First-principles data

1. Si-site vacancy near SiO₂ on Si(001), model #3, 3.4 Å into the Si from interface 1, at a site bonded to 4 Si: HISS (remark: one site in one model; a nearby site is lower; a lower state of another sort isn't counted; includes a wider rearrangement of the stack; the same calculation in HSE06 missed its lab check) energy of the 0/-1 charge transition level above the valence-band maximum of silicon 1.13 eV